Simulation summary

* AlBe2CuSe4 in Pmn21: r2SCAN theoretical band gap 2.61 eV
* ZnK2SiTe4 in I-42m: HSE06 theoretical band gap 1.70 eV
* CuLa2TlSe4 in Cmcm: HSE06 theoretical band gap 1.71 eV
* BaZn(CO3)2 in P212121: r2SCANh theoretical band gap 5.94 eV
* GaCd2CuSe4 in I-42m: r2SCANh theoretical band gap 1.23 eV
* BePO3F in P1: DD-r2SCANH theoretical band gap 12.21 eV
* YNaO2 in C2/c: DD-r2SCANH with spin-orbit coupling theoretical band gap 7.47 eV
* Lu3TaO7 in P-1: r2SCANh theoretical band gap 4.79 eV
* CsK2Cd3P3 in P63/mcm: HSE06 theoretical band gap 0.97 eV
* ZnRhPa in P63/mmc: r2SCAN theoretical band gap 0.00 eV
* Cr3TeBr6F in P3m1: HSE06 theoretical band gap 2.09 eV
* rhombohedral perovskite CsGeCl3: HSE06 theoretical band gap 2.30 eV
* ThCu2Li2S4 in R-3m: HSE06 theoretical band gap 0.81 eV
* AlBr3 in P21/c: r2SCAN theoretical band gap 4.73 eV
* AgHoSe2 in P2/m: r2SCAN (remark: 4f levels left out) theoretical band gap 1.95 eV
* ThOF2 in Pm: HSE06 theoretical band gap 7.11 eV